{"formula": "hafnium diselenide", "case": "two-dimensional (2D) nanosheet, parallel-stacked bilayer, Se on top of Se", "xc": "PBE0@PBE", "calculated E_g^dir [eV]": 3.083}
{"formula": "cadmium iodide", "case": "two-dimensional (2D) nanosheet, parallel-stacked bilayer, I on top of I", "xc": "revPBE+D3(BJ)+SOC", "electron affinity (EA) [eV]": 3.72}
{"formula": "HfZrNbNiSi4", "sg": "P1", "case": "2 + 2 superlattice", "xc": "PET-OMat-S (machine-learned potential)", "isotropic shear modulus μ (Hill approximation) [GPa]": 58.62, "Hill-averaged Young's modulus [GPa]": 155.0, "Poisson's ratio from the Hill-averaged bulk and shear moduli": 0.322, "longitudinal wave speed c_L in a polycrystal [km s⁻¹]": 5.632, "shear sound speed (polycrystalline) [km s⁻¹]": 2.886, "elastic-constant Debye temperature T_D [K]": 384.1}
{"formula": "MnWSi2", "sg": "Amm2", "xc": "GGA-PBE", "remark": "doubtful: it includes the strain energy of another functional's geometry", "ΔH_f [eV atom⁻¹]": -0.05}
{"formula": "Ga2SSe", "case": "two-dimensional (2D) nanosheet", "xc": "optB88-vdW", "calculated bandgap [eV]": 2.16}
{"formula": "hexagonal Ni2SeTe", "sg": "P-6m2, hexagonal", "xc": "GGA-PBEsol", "calculated bandgap [eV]": 0.00}
{"formula": "In2SeS", "case": "sheet", "xc": "r²SCAN+D4", "remark": "doubtful", "electron affinity (EA) [eV]": 4.37}
{"formula": "hydrophilite (calcium chloride)", "xc": "r²SCAN", "calculated bandgap [eV]": 6.07, "experiment": "band gap 10.5 eV (single crystal, XPS and quantum yield)"}
{"formula": "trigonal CdHgSe2", "sg": "P3m1, trigonal", "xc": "GGA-PBEsol", "ΔH_f [eV atom⁻¹]": -0.37}
{"formula": "cubic O6ReScSr2", "sg": "Fm-3m, cubic", "xc": "GGA-PBEsol", "remark": "doubtful", "total magnetic moment per atom [Bohr magnetons per atom]": 0.06}
{"formula": "hexagonal AgAuO4TlY", "sg": "P-6m2, hexagonal", "case": "2:2 superlattice", "xc": "SevenNet-0 (machine-learned potential)", "ΔH_f [eV atom⁻¹]": -1.39}
{"formula": "Bi2Se2Te", "case": "two-dimensional (2D) nanosheet", "xc": "r²SCAN+D3(BJ)", "IP [eV]": 6.16}
{"formula": "LiMgBi", "sg": "P4/nmm", "xc": "GGA-PBEsol", "crystallographic density D_x [g cm⁻³]": 5.848, "nearest-neighbor distance averaged over all atoms [Å]": 2.886, "unit-cell parameter a [Å]": 4.322, "unit-cell parameter c [Å]": 7.304, "mean Bi–neighbor distance (9 nearest neighbors) [Å]": 2.984}
{"formula": "trigonal BiGaInP", "sg": "P3m1, trigonal", "xc": "PET-MAD-S 1.6 (machine-learned potential)", "c44 [GPa]": 18.25, "highest zone-center phonon frequency of the computed cell [cm^-1]": 293.6, "Poisson's ratio from the Hill-averaged bulk and shear moduli": 0.331, "longitudinal wave speed c_L in a polycrystal [km s⁻¹]": 3.325, "shear sound speed (polycrystalline) [km s⁻¹]": 1.672, "elastic-constant Debye temperature T_D [K]": 182.2}
{"formula": "gallium(II) sulfide", "case": "two-dimensional (2D) nanosheet, two monolayers stacked with a 180° twist, sulfur over hollow sites", "xc": "r²SCAN+D3(BJ)", "binding energy per unit area between the two layers [J m-2]": 0.257}
{"formula": "trigonal MoSSeTe2W", "sg": "P3m1, trigonal", "case": "2:2 superlattice", "xc": "LDA", "calculated bandgap [eV]": 0.25}